DFT results

compound, case, theory, remark, mean Born effective charge of Sb along a [e], mean Born effective charge of Sb along b [e], mean Born effective charge of Sb along c [e], mean Born effective charge of Ti along a [e], mean Born effective charge of Ti along b [e], mean Born effective charge of Ti along c [e]
"TiO₂:Sb,N (rutile, 1 Sb_Ti + 1 N_O in 8 f.u.)", "minimum-energy arrangement among those tried, cell and ions relaxed to zero stress, Imm2, a ≤ b along the undistorted rutile axes", PBEsol on r2SCAN+rVV10 geometries, not checked against measurements, 5.74, 5.74, 6.09, 5.85, 5.85, 7.38